DFT results

wurtzite gallium nitride, molybdenum substitutional on gallium (MoGa), charge +2, spin 1/2, about Cs symmetry, nucleus: Ga with 4 N at 1.92 to 2.03 Å, 3.27 Å from the atom with the most spin
functional: DD-PBE0 on HSE06 geometries
⁶⁹Ga quadrupolar coupling constant CQ: 31.6 MHz
integrated spin magnetization in the atom's Voronoi volume: 0.002 electrons